compound	symmetry	system	theory	minimum I-O distance [angstrom]	minimum I-Ir distance [angstrom]	d(I–V_Ir) with the vacancy at the nearest ideal Ir site [angstrom]
IrO2	P42/mnm	interstitial I, most stable site, I next to 3 O and 1 Ir, host Ir displaced off the lattice sites	r2SCAN	1.96	2.35	1.17